Simulation summary

LDA gives ZnSn2CaO4 (No. 107) (+2% equibiaxial strain in (001)) a calculated bandgap energy of 1.44 eV.
HSE06@PBE predicts that ZnO (zinc(II) oxide) (+3% biaxial strain parallel to (11-20), zero out-of-plane strain) has a calculated bandgap energy of 2.23 eV. Experimentally, unstrained ZnO (hexagonal, P63mc) has a band gap of 3.3 eV.